First-principles data

crystal & space group & case & functional & remark & result \\
\hline
monoclinic hafnium(IV) oxide & - & (In_Hf–Sn_Hf) defect complex, charge state 0, total spin 1/2, approximate point group C1 & DFT-HSE06 & a lower, rearranged state exists & total net spin on hafnium atoms -0.03 electrons; total net spin on indium atoms 0.00 electrons; total net spin on oxygen atoms 1.03 electrons; total net spin on tin atoms 0.00 electrons \\
ordered Hf0.5Zr0.5O2 & #7 & (La_Hf–Mg_Hf) defect complex, polar o-phase, (001) planes stacked Hf/Zr/Hf/Zr, q = 0, spin state S = 1/2, local symmetry ~C1 & r2SCAN on HSE06 geometries & a lower, rearranged state exists & total net spin on hafnium atoms -0.01 electrons; total net spin on lanthanum atoms 0.00 electrons; total net spin on magnesium atoms 0.00 electrons; total net spin on oxygen atoms 1.03 electrons; total net spin on zirconium atoms -0.02 electrons \\
zircon-type hafnium(IV) silicate & - & Mn_Hf, charge -1, S = 2, approximately C2v symmetry & r2SCAN on HSE06 geometries & - & total net spin on hafnium atoms 0.01 electrons; total net spin on manganese atoms 3.80 electrons; total net spin on oxygen atoms 0.18 electrons; total net spin on silicon atoms 0.01 electrons \\
A-type lanthanum sesquioxide & - & (Hf_La–Vac_La) defect complex, charge state -1, total spin 1/2, approximate point group C1 & DFT-HSE06 & this charge is never the stable one; not fully relaxed & total net spin on hafnium atoms -0.01 electrons; total net spin on lanthanum atoms -0.01 electrons; total net spin on oxygen atoms 1.02 electrons \\